{"formula": "non-crystalline SiO2 carrying 4.1 fluorine atoms per nm² of surface", "case": "C atom (bonded to H, 2 C and Hf; one of 5 alike) of intact adsorbed HfCp(NMe2)3, coverage 0.69 per nm²", "xc": "r²SCAN on r²SCAN+rVV10 geometries", "remark": "one small patch, and a learned potential made the glass; the surface is metastable, as it has a lower form", "Bader charge of C (ground state) [e]": -0.21, "Bader charge of C (with the core hole, counting its charge) [e]": -1.31, "adsorbate's gain of Bader electrons with the core hole (which overstates the charge transfer)": 0.07, "range of the initial-state C 1s shifts over the like atoms (highest less lowest) [eV]": 0.17}
{"formula": "cleavage of oxygen from surface-bound MoOBr, with MoBr and O both staying adsorbed, on Mo5Si3(110) terminated by silicon", "xc": "rev-vdW-DF2", "remark": "the saddle has no imaginary mode on a rigid slab", "Mo-O distance in the transition state (breaking bond) [Å]": 3.36, "net Bader charge on the adsorbate in the transition state [e]": -0.97, "zero-point correction to the forward barrier [eV]": -0.01}